DFT results

At the DFT-r2SCAN level, ZrTi3Pd2 (space group Amm2) shows a theoretical energy band gap of 0.00 eV. According to DFT-PBEsol, BaSrMgMoO6 (space group #216) (under 20 GPa pressure) has a wavenumber of the lowest-lying optical phonon at the Brillouin zone centre (negative if imaginary) of -74.66 cm⁻¹, an average ε∞ of 5.083, a direction-averaged n(0) of 2.255 and a birefringence Δn (ne − no) of 0.000.